Formula  System  Functional  Remark  Mean ICOHP of the intact back bonds to Mo, O before the modification (surface Mo bonded to 1 F of the added atoms) [eV]  Mean ICOHP of the intact back bonds to Mo, O after the modification (surface Mo bonded to 1 F of the added atoms) [eV]
Mo(110), with half a layer of O in threefold hollows (2×1), after adsorbing 3.6 F per nm²  1.12 nm² cell  r2SCAN+rVV10  from a provisional projection  -2.37  -2.30